First-principles data

Crystal & Symmetry & Theory & Result \\
\hline
Li3AuO3 & P42/mnm & r2SCAN meta-GGA & specific isochoric heat capacity cv at T = 298 K 0.482 J/g·K \\
PdSiTe₃ & C2/m, No. 12 & r²SCAN+rVV10 and r²SCAN & Fröhlich coupling constant α for electrons 0.067; electron polaron binding energy 1.9 meV; polaron-renormalized electron effective mass 0.30 m₀; dimensionless Fröhlich hole–phonon coupling constant 0.133; Eb (hole polaron) 3.7 meV; hole polaron effective mass 0.99 m₀ \\
AgBiMo₂O₈ & I4̄, No. 82 & r2SCAN meta-GGA & powder SHG coefficient 6.93 pm/V; maximum second-order NLO coefficient d for co-polarized fundamental and SH waves 9.46 pm/V; Miller's delta 0.075 pm/V \\
Y₃Ga₃Cr₂O₁₂ & Ia3̄d, No. 230 & r²SCAN+U & root-mean-square displacement of Y along one axis at 298 K 0.063 Å; root-mean-square displacement of Ga along one axis at 298 K 0.061 Å; root-mean-square displacement of Cr along one axis at 298 K 0.055 Å; root-mean-square displacement of O along one axis at 298 K 0.070 Å \\